Crystal; Symmetry; Theory; d_h [pC/N]; Largest shear piezoelectric strain constant [pC/N]; max. thickness-shear k² [%]
sodium thioarsenite (Na3AsS3); P213; DFT-r2SCAN; 0.0; 6.3; 0.7